Simulation summary

Q: What does HSE06 give for N on C's site next to Ti on Si's site in 4H-SiC (P63mc) (in its lowest form at each charge) (remark: not checked against measurements)?
A: The ΔE^f (q = 0, hydrostatic, ΔV/V0 = -1.5%) is 89 meV, the ΔE^f (q = 0, hydrostatic, ΔV/V0 = +1.5%) is -88 meV, the formation enthalpy change of the defect in charge state 0 with -2% equibiaxial strain in the (001) plane is 344 meV, the formation enthalpy change of the defect in charge state 0 with +2% equibiaxial strain in the (001) plane is -362 meV, the formation energy at -1% strain under [100] uniaxial stress relative to the unstrained crystal, charge state 0, energetically most favourable orientation is 51 meV and the formation energy at +1% strain under [100] uniaxial stress relative to the unstrained crystal, charge state 0, energetically most favourable orientation is -86 meV.

Q: What does HSE06 give for a complex of substitutional W on the Hf site and substitutional Sn on the Hf site in m-hafnia (ground-state configuration in each charge state) (remark: the supercell may bias an open shell's anisotropy; not checked against measurements)?
A: The ΔE^f (q = 0, hydrostatic, ΔV/V0 = -1.5%) is -51 meV, the ΔE^f (q = 0, hydrostatic, ΔV/V0 = +1.5%) is 55 meV, the formation enthalpy change of the defect in charge state 0 with -2% equibiaxial strain in the (001) plane is -174 meV, the formation enthalpy change of the defect in charge state 0 with +2% equibiaxial strain in the (001) plane is 115 meV, the change in defect formation energy at -1% strain under uniaxial stress along [100], charge state 0 is -8 meV and the change in defect formation energy at +1% strain under uniaxial stress along [100], charge state 0 is 10 meV.

Q: What does HSE06 give for a complex of a Sb vacancy and substitutional Be on the Ga site in gallium antimonide (ground-state configuration in each charge state) (remark: not checked against measurements)?
A: The ΔE^f (q = 0, hydrostatic, ΔV/V0 = -1.5%) is -136 meV, the ΔE^f (q = 0, hydrostatic, ΔV/V0 = +1.5%) is 116 meV, the formation energy relative to the unstrained crystal at -2% biaxial strain in the (001) plane, most stable orientation, defect charge 0 is -391 meV, the formation energy relative to the unstrained crystal at +2% biaxial strain in the (001) plane, most stable orientation, defect charge 0 is 84 meV, the formation energy at -1% strain under [110] uniaxial stress relative to the unstrained crystal, charge state 0, energetically most favourable orientation is -155 meV and the formation energy at +1% strain under [110] uniaxial stress relative to the unstrained crystal, charge state 0, energetically most favourable orientation is 4 meV.

Task: estimate the HSE06 result for a complex of the H interstitial and Pt at a substitutional site in silicon (ground-state configuration in each charge state).
Answer: ΔE^f (q = 0, hydrostatic, ΔV/V0 = -1.5%) 10 meV, ΔE^f (q = 0, hydrostatic, ΔV/V0 = +1.5%) -10 meV, formation energy relative to the unstrained crystal at -2% biaxial strain in the (001) plane, most stable orientation, defect charge 0 -83 meV, formation energy at -1% strain under [110] uniaxial stress relative to the unstrained crystal, charge state 0, energetically most favourable orientation -58 meV and formation energy at +1% strain under [110] uniaxial stress relative to the unstrained crystal, charge state 0, energetically most favourable orientation -47 meV

Q: What does HSE06 give for a complex of a Sc vacancy and substitutional Mg on the Sc site in cubic scandia (ground-state configuration in each charge state) (remark: the supercell may bias an open shell's anisotropy; not checked against measurements)?
A: The ΔE^f (q = -1, EF = Ev, hydrostatic, ΔV/V0 = -1.5%) is 32 meV, the ΔE^f (q = -1, EF = Ev, hydrostatic, ΔV/V0 = +1.5%) is -53 meV, the change in defect formation energy at -2% biaxial strain in the (001) plane, most favorable orientation, charge state -1, Fermi level at the VBM is -193 meV, the change in defect formation energy at +2% biaxial strain in the (001) plane, most favorable orientation, charge state -1, Fermi level at the VBM is -324 meV, the change in defect formation energy at -1% strain under uniaxial stress along [110] for charge state -1, most favorable orientation, Fermi level at the VBM is -110 meV and the change in defect formation energy at +1% strain under uniaxial stress along [110] for charge state -1, most favorable orientation, Fermi level at the VBM is -89 meV.

Q: What does HSE06 give for substitutional Na on the Ga site in gallium arsenide (ground-state configuration in each charge state)?
A: The ΔE^f (q = -2, EF = Ev, hydrostatic, ΔV/V0 = -1.5%) is 99 meV, the ΔE^f (q = -2, EF = Ev, hydrostatic, ΔV/V0 = +1.5%) is -101 meV, the change in defect formation energy at -2% biaxial strain in the (001) plane, most favorable orientation, charge state -2, Fermi level at the VBM is -36 meV, the change in defect formation energy at +2% biaxial strain in the (001) plane, most favorable orientation, charge state -2, Fermi level at the VBM is -453 meV, the change in defect formation energy at -1% strain under uniaxial stress along [110] for charge state -2, most favorable orientation, Fermi level at the VBM is -86 meV and the change in defect formation energy at +1% strain under uniaxial stress along [110] for charge state -2, most favorable orientation, Fermi level at the VBM is -110 meV.

Q: What does HSE06 give for a complex of a Zn vacancy and a Zn vacancy in zinc telluride (ground-state configuration in each charge state) (remark: not checked against measurements)?
A: The ΔE^f (q = -2, EF = Ev, hydrostatic, ΔV/V0 = -1.5%) is -101 meV, the ΔE^f (q = -2, EF = Ev, hydrostatic, ΔV/V0 = +1.5%) is 72 meV, the change in defect formation energy at -2% biaxial strain in the (001) plane, most favorable orientation, charge state -2, Fermi level at the VBM is -390 meV, the change in defect formation energy at +2% biaxial strain in the (001) plane, most favorable orientation, charge state -2, Fermi level at the VBM is -188 meV, the change in defect formation energy at -1% strain under uniaxial stress along [110] for charge state -2, most favorable orientation, Fermi level at the VBM is -189 meV and the change in defect formation energy at +1% strain under uniaxial stress along [110] for charge state -2, most favorable orientation, Fermi level at the VBM is -49 meV.

Q: What does HSE06 give for Fe at a substitutional site in carbon (Fd-3m) (ground-state configuration in each charge state)?
A: The ΔE^f (q = +1, EF = Ev, hydrostatic, ΔV/V0 = -1.5%) is 355 meV, the ΔE^f (q = +1, EF = Ev, hydrostatic, ΔV/V0 = +1.5%) is -346 meV, the change in defect formation energy at -2% biaxial strain in the (001) plane, most favorable orientation, charge state +1, Fermi level at the VBM is 881 meV, the change in defect formation energy at +2% biaxial strain in the (001) plane, most favorable orientation, charge state +1, Fermi level at the VBM is -605 meV, the change in defect formation energy at -1% strain under uniaxial stress along [110] for charge state +1, most favorable orientation, Fermi level at the VBM is 231 meV and the change in defect formation energy at +1% strain under uniaxial stress along [110] for charge state +1, most favorable orientation, Fermi level at the VBM is -151 meV.

Task: estimate the HSE06 result for a complex of substitutional Sn on the Ga site and substitutional O on the N site in gallium nitride (ground-state configuration in each charge state) (remark: the pair may not be bound; not checked against measurements).
Answer: ΔE^f (q = +2, EF = Ev, hydrostatic, ΔV/V0 = -1.5%) 154 meV, ΔE^f (q = +2, EF = Ev, hydrostatic, ΔV/V0 = +1.5%) -149 meV, change in defect formation energy at -2% biaxial strain in the (001) plane for charge state +2, with the Fermi level at the VBM 459 meV, change in defect formation energy at +2% biaxial strain in the (001) plane for charge state +2, with the Fermi level at the VBM -168 meV, change in defect formation energy at -1% strain under uniaxial stress along [100] for charge state +2, most favorable orientation, Fermi level at the VBM 149 meV and change in defect formation energy at +1% strain under uniaxial stress along [100] for charge state +2, most favorable orientation, Fermi level at the VBM -9 meV

Q: What does HSE06 give for a complex of substitutional P on the Si site and substitutional P on the Si site in sinoite (disilicon dinitride oxide) (ground-state configuration in each charge state) (remark: not checked against measurements)?
A: The ΔE^f (q = -2, EF = Ev, hydrostatic, ΔV/V0 = -1.5%) is 136 meV, the ΔE^f (q = -2, EF = Ev, hydrostatic, ΔV/V0 = +1.5%) is -136 meV, the change in defect formation energy at -2% biaxial strain in the (001) plane for charge state -2, with the Fermi level at the VBM is 380 meV, the change in defect formation energy at +2% biaxial strain in the (001) plane for charge state -2, with the Fermi level at the VBM is -338 meV, the change in defect formation energy at -1% strain under uniaxial stress along [100], charge state -2, Fermi level at the VBM is 26 meV and the change in defect formation energy at +1% strain under uniaxial stress along [100], charge state -2, Fermi level at the VBM is -45 meV.

Task: estimate the HSE06 result for Pd on Ga's site in zinc-blende GaP (F-43m) (in its lowest form at each charge) (remark: the spin is unsure; not checked against measurements).
Answer: ΔE^f (q = -1, EF = Ev, hydrostatic, ΔV/V0 = -1.5%) -11 meV, ΔE^f (q = -1, EF = Ev, hydrostatic, ΔV/V0 = +1.5%) 9 meV, change in defect formation energy at -2% biaxial strain in the (001) plane, most favorable orientation, charge state -1, Fermi level at the VBM -212 meV, change in defect formation energy at +2% biaxial strain in the (001) plane, most favorable orientation, charge state -1, Fermi level at the VBM -207 meV, change in defect formation energy at -1% strain under uniaxial stress along [110] for charge state -1, most favorable orientation, Fermi level at the VBM -87 meV and change in defect formation energy at +1% strain under uniaxial stress along [110] for charge state -1, most favorable orientation, Fermi level at the VBM -91 meV

Task: estimate the HSE06 result for a complex of substitutional S on the N site and substitutional Ca on the Al site in aluminum nitride (ground-state configuration in each charge state) (remark: the pair may not be bound; not checked against measurements).
Answer: ΔE^f (q = +2, EF = Ev, hydrostatic, ΔV/V0 = -1.5%) 485 meV, ΔE^f (q = +2, EF = Ev, hydrostatic, ΔV/V0 = +1.5%) -474 meV, change in defect formation energy at -2% biaxial strain in the (001) plane for charge state +2, with the Fermi level at the VBM 706 meV, change in defect formation energy at +2% biaxial strain in the (001) plane for charge state +2, with the Fermi level at the VBM -708 meV, change in defect formation energy at -1% strain under uniaxial stress along [100] for charge state +2, most favorable orientation, Fermi level at the VBM 109 meV and change in defect formation energy at +1% strain under uniaxial stress along [100] for charge state +2, most favorable orientation, Fermi level at the VBM -127 meV